First-principles data

| compound | space group | system | functional | result |
|---|---|---|---|---|
| ZrMoN2 | P-6m2 | +2% biaxial strain in the (10-10) plane | GGA-PBEsol | volume 11.0 Å³ per atom |
| CuNiPtMo9 | P4mm, No. 99 | - | LDA | density of states within about 0.4 eV of the Fermi level 0.759 states/eV per atom |
| TiZrSn2O6 | Fm-3m, No. 225 | - | GW (G0W0@PBEsol) | calculated smallest direct gap 2.139 eV |
| Sn3N4 | I-43d | - | PET-MAD-S 1.6 (machine-learned potential) | formation energy 0.21 eV per atom |
| HfTi2N3 | P2/m | - | r²SCAN+SOC | volume 10.3 Å³ per atom |
| Cu2SSe | P3m1, No. 156 | uniaxially strained by -1% along [11-20] | rev-vdW-DF2 | density of states within about 0.4 eV of the Fermi level 0.329 states/eV per atom; energy relative to the unstrained cell 0.387 meV/atom; uniaxial stress, positive in tension -0.681 GPa |
| SrSnBi2 | I4/mmm | - | PET-OMAD-S (machine-learned potential) | formation energy -0.45 eV per atom |
| InGa3Te4 | P3m1 | +1% uniaxial strain along [1-100] | HSE06@PBE | calculated band gap 0.57 eV |